F on O's site in amorphous InGaZnO4 (cooled at 3 K/ps), mean over sites by HISS (remark: a learned potential made the glass; not checked against measurements; some of the neutral vacancies are shallow in r2SCAN, and may ionise in a larger cell) -> Fermi level, counted upwards from the conduction band minimum, at which the ion takes two electrons and parts into a neutral O vacancy and a distant ion (charge +1) 0.35 eV